According to r²SCAN, tetragonal Co3CrMn4 in P4/mmm has a ⟨V_Bader⟩(Cr) of 12.4 Å3, a ⟨V_Bader⟩(Mn) of 11.4 Å3 and a ⟨V_Bader⟩(Co) of 12.8 Å3.
At the r²SCAN level, orthorhombic Ca2Pt2Si in Fdd2 shows a ⟨V_Bader⟩(Ca) of 14.0 Å3, a ⟨V_Bader⟩(Pt) of 29.1 Å3 and a ⟨V_Bader⟩(Si) of 18.6 Å3.